We ran r²SCAN on the point defect Li_Hg (site 2 of 3) in rhombohedral ordered Cd0.25Hg0.75Te (R3m) (1/12 substitution) and found that its calculated occupied-unoccupied gap is 0.000 eV. When monoclinic AcHO2(1 0 0) (P21/m) (4.3 Å thick) is calculated with HSE, the EA is 1.20 eV. When the point defect Sn_Al in orthorhombic SrNiAl2 (Cmcm) (1/16 substitution) is calculated with rev-vdW-DF2, the average DOS within approximately ±0.4 eV of the Fermi level is 0.505 states/eV per atom. We ran HSE on triclinic ZnCd3Hg2S6 (P1) and found that its mean Zn–neighbor distance (4 nearest neighbors) is 2.368 Å.